First-principles data

CaMgSi2O6 in non-crystalline form, reaction Mg-O + H2O → Mg-OH + H-O of one molecule with one Mg-O bond, at one 2.1 Å bond picked for a low transition state, with the attacked Mg bonded to 4 O, and the leaving O to 1 Si, 1 Mg and 2 Ca at angles of 92°, 97° and 110° to the bond, in the product; r²SCAN+rVV10 (remark: a learned potential made the glass; other bonds change too; the molecule falls apart with next to no barrier); Mg–O distance for the scissile bond (attacked to departing atom) 3.55 Å; Mg(attacked)–O(molecule) distance 1.97 Å; distance between the O of the molecule and the transferred H 1.50 Å; distance between the leaving-group oxygen and the transferring hydrogen 1.05 Å